[DFT-PBEsol] calcium niobium oxide CaNbO₃ [Pm3̄m, no. 221], pressure: 20 GPa: min. optical phonon freq. at Γ (imag. as negative) = 27.73 cm⁻¹
[revPBE] chalcopyrite zinc tin diarsenide: min. optical phonon freq. at Γ (imag. as negative) = 55.00 cm⁻¹